Simulation summary

pyrite-type GeN2 (Pa-3), Te substituting for Ge, 1 in 8 by PBEsol -> substitution energy 4.92 eV
CaAg2Se2 (P-3m1, no. 164), In on the Ca site, 1 of 6 replaced by SevenNet-l3i5 (machine-learned potential) -> substitution energy 3.30 eV
wolframite-type InNbO4, Pt on the In site, 1 of 8 replaced by PBEsol -> substitution energy 4.35 eV
CaWO4 (C2/c), Mo substituting for W, 1 in 4 by HSE06 (remark: doubtful: it includes the strain energy of another functional's geometry) -> substitution energy 0.49 eV
1T-VS2, Sc on the vanadium site, 1 of 9 replaced by LDA (remark: doubtful: it includes the strain energy of another functional's geometry) -> substitution energy -1.25 eV
α-As2Te3 (C2/m), Cu substituting for Te (site 3 of 3), 1 in 18 by r2SCAN+rVV10 -> substitution energy 1.74 eV
half-Heusler ZrPdGe, Hf on the Zr site, 1 of 8 replaced by MS2 (remark: doubtful: it includes the strain energy of another functional's geometry) -> substitution energy 0.23 eV
YAuOSe (Cmme, no. 67), N on the O site, 1 of 8 replaced by optB88-vdW (remark: doubtful: it includes the strain energy of another functional's geometry) -> substitution energy 4.45 eV